Formula	Space group	Case	Theory	Remark	Relative energy taking the Fmm2 atomic ordering with 33% unlike-species pairs as zero [meV/atom]
Au1 Ca8 Pd5 Zn2	Fmm2	Fmm2 ordered phase, 17% dissimilar pairs	mBEEF	doubtful: it includes the strain energy of another functional's geometry	-0.273